Computed values

Cr₆CSb₂N [Fm3̄m], spin polarization neglected by GGA-PBE => volume 12.1 Å³ per atom
CoMnIn2O6 [R3] by r2SCAN+U => volume 11.1 Å³ per atom
Th₂NiC₂ [I4/mmm] by r²SCAN => volume 17.5 Å³ per atom
Rb2CuInBr6 [R3] by HSEsol => volume 32.0 Å³ per atom